First-principles data

[rev-vdW-DF2] reaction Al(dmap)I* → AlI* + dmap* on Al-terminated Ni2Al3(10-11), dmap: 1-dimethylamino-2-propoxide (remark: DFT didn't follow the whole path): length of the breaking Al-O bond in the transition state = 1.88 Å, magnitude of the TS imaginary frequency with the slab atoms held fixed = 58 cm-1, Q_ads^TS (Bader, net) = -0.82 e, ZPE(TS) − ZPE(reactant state) = -0.05 eV